At the LDA level, CoAg2Cu2 (I4/mmm, No. 139) shows a B_0 of 172 GPa. According to r2SCAN, Co3Pt4Cu5 (P3m1, No. 156) has a B_0 of 204 GPa. At the MACE-MPA-0 (machine-learned potential) level, Hf5Zn (P4/mmm, No. 123) shows a B_0 of 113 GPa. At the PET-MAD-S 1.6+D3(BJ) (machine-learned potential) level, Ba2ZrSnO6 (P4/mmm, No. 123) shows a B_0 of 156 GPa. According to HSE06, Ni2In3Bi (Fmm2, No. 42) has a B_0 of 85 GPa. At the r2SCAN level, CsKS (Pnma, No. 62) (with the lattice vectors of RbKS) shows a B_0 of 27 GPa. At the MACE-MPA-0 (machine-learned potential) level, CdZn3S2Se2 (Cmm2, No. 35) (with the lattice vectors of PbZn3S2Se2) shows a B_0 of 38 GPa. At the PET-MAD-S 1.6 (machine-learned potential) level, CsNa2Bi (Pmmn) (on the lattice of RbNa2Bi) (remark: doubtful: it relaxed to a cell whose proportions differ from the given one's by over 8%) shows a B_0 of 11 GPa. At the r2SCAN level, Nb5W2 (R-3m) shows a B_0 of 208 GPa. At the PET-MAD-S 1.6 (machine-learned potential) level, GaAl4N5 (I4/m, No. 87) shows a B_0 of 253 GPa. According to PET-OMat-S (machine-learned potential), ZrNbC2 (P-3m1) has a B_0 of 247 GPa. At the MACE-MPA-0 (machine-learned potential) level, Ca3TeO6 (R-3) shows a B_0 of 103 GPa. According to SevenNet-l3i5 (machine-learned potential), Ru2CuAl3 (P4/mmm, No. 123) has a B_0 of 149 GPa. At the r2SCAN level, RaNiCl6 (R-3m, No. 166) shows a B_0 of 27 GPa. According to SevenNet-l3i5 (machine-learned potential), La2ZrSn2 (Immm, No. 71) has a B_0 of 53 GPa. At the PET-OMAD-S (machine-learned potential) level, KNiO6I (P312, No. 149) shows a B_0 of 55 GPa. According to PET-OMat-S (machine-learned potential), Ti5Pb3 (Cmmm, No. 65) has a B_0 of 92 GPa. At the PBEsol level, Mg2Cd3S4Se (I-4m2, No. 119) shows a B_0 of 58 GPa. At the SevenNet-0 (machine-learned potential) level, Li2BaPH (Cmcm, No. 63) shows a B_0 of 37 GPa. According to rVV10, C18H14N2O2S2 (P21/c, No. 14) has a B_0 of 17 GPa. According to PET-OMat-S (machine-learned potential), Cd3Hg5Se4Te4 (R3m, No. 160) has a B_0 of 37 GPa. According to PET-OMAD-S+D3(BJ) (machine-learned potential), Ag2LiSbS4 (I-42m, No. 121) has a B_0 of 48 GPa. At the HSE06 level, MnZnF4 (P-1) (remark: not the ground state) shows a B_0 of 91 GPa. At the SevenNet-0 (machine-learned potential) level, RhFeNi2O6 (R3, No. 146) (ordered R3 structure with 50% unlike-atom pairs) shows a B_0 of 121 GPa.